{"compound": "Y₂Ag₂NpS₆", "space_group": "C2/m", "method": "r2SCAN meta-GGA", "effective mass of electrons [mₑ]": 6.60}
{"compound": "AgCr2Te4", "space_group": "Fd-3m", "method": "r2SCAN+rVV10", "CIELAB lightness L*": 64, "CIELAB a*": -1, "yellowness (b*)": -3, "C* value in CIELAB color space": 3}
{"compound": "LaTeCl", "space_group": "P4/nmm", "method": "r2SCAN+rVV10", "effective hole mass parallel to the ab plane [mₑ]": 1.3, "hole mass parallel to the c-axis [mₑ]": 0.63}
{"compound": "LaCoN3", "space_group": "P-1", "method": "r2SCAN shifted to the HSE06 gap", "calculated absorption onset energy minus bandgap [eV]": 0.27, "direct-transition absorption onset at α = 10 × 10⁴ cm⁻¹ [eV]": 1.63, "589 nm absorption coefficient due to k-conserving transitions [per μm]": 39, "ideal solar cell efficiency η (thickness L = 0.5 μm, direct absorption) [%]": 23.4}
{"compound": "MnPdS₄", "space_group": "Imma", "method": "r2SCAN meta-GGA", "elastic constant C44 [GPa]": 34.3, "elastic constant C55 [GPa]": 33.5, "elastic constant C66 [GPa]": 20.4}
{"compound": "ScZrTiIn", "space_group": "P4/nmm", "method": "r2SCAN meta-GGA", "Zr–Ti nearest-neighbor distance [Å]": 3.04, "dNN(Sc–Sc) [Å]": 3.05, "Zr–In nearest-neighbor distance [Å]": 3.05}
{"compound": "LaRuZn₃", "space_group": "P2₁/m", "system": "99Ru Mössbauer spectrum", "method": "r2SCAN meta-GGA", "chemical isomer shift of Ru relative to ruthenium metal [mm/s]": -0.41, "Ru quadrupole coupling constant [mm/s]": 0.77, "principal EFG component Vzz at the Ru site [×10²¹ V/m²]": 9.98, "ηQ(Ru)": 0.51}
{"compound": "metanatrolite (Na₂Al₂Si₃O₁₀)", "space_group": "C2", "method": "r2SCAN meta-GGA", "incompressibility [GPa]": 44}